Formula, System, Method, Remark, Mean initial-state O 1s binding-energy shift (relative to the same atoms without the defect) [eV]
amorphous InGaZnO4 (cooled at 3 K/ps), "13 non-hydroxyl O atoms (those within 4 Å of the defect) at interstitial H (charge -1; as a hydroxyl; nearest metals Ga at 2.6 Å, Ga at 2.6 Å, Zn at 3.1 Å, Zn at 3.1 Å and Zn at 3.2 Å)", r2SCAN, "not checked against measurements; a learned potential made the glass; metals trap two of the electrons, and in HSE06 such forms are almost never as stable as charge +1; includes a lasting rearrangement of the glass; without the cell's charged background, about 0.2 eV higher per unit of positive charge", -0.01